- MgNiH₃ [No. 221]: r2SCAN E_form -0.19 eV/atom
- SnSb₄Se₄ [No. 164]: optB86b-vdW E_form -0.24 eV/atom
- Gd4MgMnCr2O12 [P-1]: PBEsol E_form -2.86 eV/atom
- CdI2-type HfTe₂: rev-vdW-DF2 E_form -0.81 eV/atom
- Hf(CO3)2 [P21/c]: r2SCAN+rVV10 E_form -2.20 eV/atom
- YAlAs₂ [No. 156]: r2SCAN+rVV10 E_form -0.95 eV/atom
- CaNiAu5As3 [Pm], no spin: r2SCAN E_form -0.30 eV/atom
- NaCa₂Se [No. 129]: r2SCAN E_form -1.07 eV/atom